Calculated properties

| Crystal | Method | Remark | Binding constant expressed as log10 K at 25 °C |
|---|---|---|---|
| aqueous equilibrium [Sc(H2O)7]³⁺ + Cl⁻ ⇌ [ScCl(H2O)7]²⁺ | ωB97M-V/SMD//B3LYP-D4 with 12 explicit outer waters plus a DLPNO-CCSD(T) correction found without them | the same calculation in ωB97M-V/SMD missed its lab check; the method's mean absolute error on like measurements is 2.3 log units | -3.2 |